DFT results

RPA@r2SCAN gives Al<sub>4</sub>RuFeTi<sub>2</sub> (space group P-4m2) an alloy formation enthalpy from the F-43m parent compounds TiRuAl<sub>2</sub> and TiFeAl<sub>2</sub> of 1.914 meV per atom.
ωB97X predicts that Al<sub>8</sub>Ru<sub>3</sub>FeTi<sub>4</sub> (space group P-43m) (remark: doubtful: it includes the strain energy of another functional's geometry) has an alloy formation enthalpy from the F-43m parent compounds TiRuAl<sub>2</sub> and TiFeAl<sub>2</sub> of 1.559 meV per atom.